DFT results

Compound & Space group & Case & Method & Remark & Result \\
\hline
Gd1 Pt1 Si1 & I4$_1$md & - & MACE-MPA-0 (machine-learned potential) & - & mean atomic volume 20.7 Å³ per atom \\
Bi1 Co2 Ga1 Nb2 & I-42d & - & r²SCAN0 & - & calculated energy band gap 2.10 eV \\
Fe3 V1 Zr2 & R-3m & spins parallel & BLYP & - & total magnetic moment per atom 0.28 μB/atom \\
Hg1 Mn3 S2 Te2 & Cm & on the lattice of HgZn3S2Te2 & PBEsol+DMFT & - & calculated energy band gap 0.00 eV \\
Ag1 Ca4 Mg3 Sr4 & P1 & at 4 GPa & r2SCAN & doubtful: the cells may differ in a second way, such as a distortion that only some of them made, so their differences needn't come from the stated change & density 2.919 g/cm³; ⟨d$_{NN}$⟩ 3.156 Å; shortest Mg–X distance (X in the first shell) 2.856 Å; maximum first-shell Mg–neighbour separation r$_{max}$ 3.678 Å; volume change -17.80 % \\
Cd4GeSiO8 & P2/m & +0.8% biaxial strain in the (010) plane & MGGAC & - & harmonic mean of the directional hole effective masses 2.039 m_e \\
LaRu2FeO6 & R3 & +1.2% biaxial strain in the (0001) plane & r2SCAN & - & mean atomic volume 11.7 Å³ per atom \\
Ni1 O4 Rb4 & C2/m & - & PET-OMat-S (machine-learned potential) & without LO-TO splitting & top zone-centre optical mode 563 cm-1 \\
Ir5 Mn2 Rh1 Zr8 & Cm & - & HISS & - & N(E) within ~0.4 eV of E$_F$ 0.504 states/eV per atom; spin polarization P close to the Fermi level -3.68 %; highest spin moment of any atom 4.084 Bohr magnetons \\
As3 Ga4 In3 Sb4 & R3m & +1.2% biaxial strain in the (0001) plane & MACE-MPA-0 (machine-learned potential) & - & strain energy 2.477 meV per atom; mean in-plane stress σ$_∥$ (positive = tensile) 1.097 GPa \\
Zr2VS4Te2 & Cm & +3% shear strain between [010] and [001] & r²SCAN+D3(BJ) & - & ⟨d$_{NN}$⟩ 2.542 Å; shortest S–X distance (X in the first shell) 2.363 Å; maximum first-shell S–neighbour separation r$_{max}$ 2.570 Å \\
Cd3 Se1 Te2 & P-3m1 & - & WC & - & N(E) within ~0.2 eV of E$_F$ 0.413 states/eV per atom \\
Al1 Cu2 Ga1 S4 & I-4 & +3% uniaxial strain along [110], other dimensions held & PBEsol & - & electron effective mass 0.17 m_e \\
Cd1 S2 Sn1 & P-3m1 & - & WC & - & mean atomic volume 22.0 Å³ per atom \\
Cu1 O6 Pb1 Pt2 & Cmmm & - & r2SCAN & - & heat of formation -0.77 eV/atom \\
Y2NiZn & P4/mmm & - & WC & - & heat of formation -0.34 eV/atom \\